DFT results

crystal	symmetry	method	result
Ni<sub>4</sub>In<sub>5</sub>Sn<sub>3</sub>	P-43m	HSE06 hybrid DFT	density of electronic states g(E) within roughly 0.4 eV on either side of the Fermi level 0.268 states/eV per atom; highest Γ-point phonon frequency of the simulation cell 196.7 1/cm
Cd3BeSe4	R3m	HSE06 hybrid DFT	density 5.302 g/cm^3; mean nearest-neighbour (NN) spacing 2.496 Å; cell length a 4.160 Å; unit-cell parameter c 41.50 Å; average of the 4 shortest interatomic distances from the Be site 2.407 Å